Computed values

fully dehydroxylated, siloxane-bridged α-quartz SiO2(0001) following uptake of 2.8 HF/nm² on the clean surface, removal of one surface atom as H2O(g), lateral cell area of 1.44 nm² by rev-vdW-DF2//r2SCAN+rVV10 (remark: not checked against measurements; a rebuilt layer, which a real surface needn't reach; an upper bound) -> E_removal (easiest site found, any ligands from the surface) 1.69 eV
gas-phase dissociative ionization e⁻ + Sn(acac)2 → Sn(acac) + acac⁺ (rearranged) + 2 e⁻, acac: acetylacetonato by PBE0-D3(BJ)//ωB97X-D3(BJ) (remark: not checked against measurements) -> thermodynamic energy threshold E_thr at 0 K 11.83 eV
α-Al2O3(0001), hydroxylated, 15.3 bridging OH groups/nm², reaction (O)2AlEt* + H2O → (O)2Al(OH)* + C2H6 (co-reactant's ligand exchange; following O-H* + AlEt3 → O-AlEt2* + C2H6 and then O-H* + O-AlEt2* → (O)2AlEt* + C2H6; the grafted Al is bonded to one Al, two O and one OH of the surface), 1.37 nm² slab cell by r2SCAN+rVV10 (remark: the saddle covers only a later part of the step) -> zero-point vibrational energy (ZPVE) correction to the barrier height, measured from the adsorbed state -0.10 eV, zero-point energy correction to the transition-state energy relative to the separated reactants -0.01 eV
bare Ge(100), with buckled dimers (p(2×2)), etch step CCl4(g) → CCl3 (on 1 Ge) + Cl (on 1 Ge) (CCl4 breaking its C-Cl bond), 1.28 nm² cell by r2SCAN+rVV10 (remark: not checked against measurements) -> barrier height measured from the adsorbed state 0.16 eV, transition state energy with respect to the separated reactants -0.31 eV, E_b,rev 2.61 eV, effective barrier, defined as the largest rise from any state to a later state 0.16 eV
the aqueous cleavage of the Hf-O bond of Hf(OH)3-OZr(OH)3 (a cluster model of doped or mixed HfO2) by HCl, 3 further explicit waters, etchant at 1 mol/L, its parts already together, a path on which the metal first binds the new group by PBE0-D3(BJ)/SMD//B3LYP-D4 (remark: this method missed its lab check; includes the metal's uptake of water; the metal may hold too few waters; forms with a further bridge, which can be much lower, were left out) -> relative Gibbs energy of the pre-reactive complex (25 °C, separated reactants as zero) -86.3 kJ/mol, first transition-state free energy referenced to the reactants at infinite separation (hafnium–chlorine bond formation, 25 °C) -61.1 kJ/mol, Gibbs free energy change from the separated reactants to the bond-intact intermediate bearing a new non-water ligand on the metal center at 25 °C -102.6 kJ/mol, relative free energy of TS2 at 25 °C (Hf-O cleavage, separated reactants taken as zero) -39.9 kJ/mol, G_rel of the product complex (25 °C, reference: infinitely separated reactants) -77.9 kJ/mol
gaseous TaF3, name: tantalum trifluoride by r2SCAN-D4//ωB97X-D3(BJ) (remark: not checked against measurements) -> IE_v 8.09 eV, adiabatic ionization energy (AIE) 7.97 eV, vertical first electron affinity 0.45 eV, adiabatic electron affinity E_ea 0.76 eV, vertical electron detachment energy of the anion 1.16 eV
α-AlF3(01-12) plus one AlF3 unit, reaction Al(NMe2)2* + F* + HNMe2(g) → Al(NMe2)3* + HF(g) at the added Al atom (originally bonded to 5 F), lateral cell area of 1.92 nm² by HSE06-D3(BJ)//r2SCAN+rVV10 (remark: not checked against measurements) -> reaction energy of the ligand's uptake 1.23 eV
*COOH → *CO2 + *H on the Co/Si-terminated CoSi(100) facet by harmonic transition-state theory on rev-vdW-DF2 (remark: this method missed its lab check on barriers) -> log10 k_f(200 °C) in s⁻¹ 2.3, log10 k_f(300 °C) in s⁻¹ 4.2, log10 k_f(400 °C) in s⁻¹ 5.6, log10 k_b (s⁻¹ per site, unit coverages) at 300 °C 4.5